According to r2SCAN+rVV10, a Cl atom (bonded to Al of the surface; accepting an H bond from N) of reacted SiH2Cl2 (split into ClFH2Si (with F from the slab, with no bond to the surface) and Cl (on Al)) on AlN(10-10), with one F on each top Al and one H on each top N (surface concentration Γ = 1.08 nm⁻²) (remark: other products may be lower) has an adsorbate–substrate bond distance d(Cl–Al) of 2.12 Å, a H···A hydrogen-bond length (accepted from N) of 2.53 Å and a height above the topmost non-hydrogen atom of the adsorbate-free surface of 0.5 Å.